DFT results

compound; symmetry; system; method; remark; result
bare RuAl(110); -; etch step Cl2(g) → 2 Cl (each on 1 Al and 2 Ru) (Cl2 breaking its Cl-Cl bond), 1.00 nm² cell; r2SCAN+rVV10; r2SCAN+rVV10's magnetism here may be an artefact; ΔZPE of reaction (separated reactants → product) 0.03 eV
CH3CH(CH3)NCH2 adsorbate on a Ni/Si-terminated NiSi(010) slab (bulk axes b < a < c); -; -; optB88-vdW//rev-vdW-DF2; the same calculation in rev-vdW-DF2 missed its lab check on binding energies; "ΔG_ads (harmonic approximation, 200 °C, 10 Pa) -1.11 eV; ΔG_ads (harmonic approximation, 300 °C, 10 Pa) -0.82 eV; ΔG_ads (harmonic approximation, 400 °C, 10 Pa) -0.54 eV"
the reaction SiI2OCH3* → SiIOCH3* + I* on Si-terminated TaSi2(10-12); -; -; RPBE//rev-vdW-DF2; "not checked against measurements; a pose with a barely broken bond is lower; the surface itself rearranges"; ΔE of reaction with adsorbates at infinite separation -0.08 eV
bulk crystalline GaF3; R-3c; etch reaction GaF3(s) + 2 HCOOH(g) → GaF(HCOO)2(g) + 2 HF(g); HSE06-D3(BJ)//r2SCAN+rVV10; only r2SCAN+rVV10 has a lab check's verdict; energy of the overall reaction per atom removed 2.00 eV